Q: What does HSE06 hybrid DFT give for a P_S center (5-fold site) in SnGe3S2Te2 (Pm, monoclinic) (1/8 substitution)?
A: The substitutional energy is 1.1 eV.

Q: What does DFT-LDA give for a (1 0 0)-oriented Si2CGe surface (Fmm2, orthorhombic) (slab thickness = 12.2 Å)?
A: The calculated minimum direct energy gap is 0.912 eV.

Task: estimate the DFT-LDA result for a (1 0 1)-oriented MgHf2Ir3 surface (P4/mmm, tetragonal) (slab thickness = 6.0 Å) (remark: doubtful: it includes the strain energy of another functional's geometry).
Answer: surface energy γ 2.8 J/m²

Task: estimate the HSE12s result for a (1 0 0)-oriented SbTeSe surface (C2/m, monoclinic) (slab thickness = 6.3 Å).
Answer: work function φ 5.6 eV